Task: estimate the r2SCAN meta-GGA result for tungsten mononitride (space group Fm-3m) (no spin).
Answer: mass density 16.16 g/cm3, cohesive energy per atom 6.07 eV per atom and DOS at the Fermi level 0.646 per eV per atom
Experiment gives WN (phase not stated) a density of 15940 kg/m³.

Q: What does r2SCAN+rVV10 give for InSb3O6 (space group R-3)?
A: The mass density is 5.91 g/cm3, the formation energy with respect to competing phases is 161 meV atom⁻¹ and the cohesive energy per atom is 4.22 eV per atom.

Q: What does r2SCAN+rVV10 give for carbon dioxide (space group R-3c)?
A: The mass density is 1.81 g/cm3, the formation energy with respect to competing phases is 10 meV atom⁻¹ and the cohesive energy per atom is 5.84 eV per atom.
As measured, CO2 (solid, Pa-3) has a density of 1.56 g/cm³ (solid).

Task: estimate the revTPSS result for B2 YIr (space group Pm-3m).
Answer: mass density 11.92 g/cm3 and DOS at the Fermi level 0.43 per eV per atom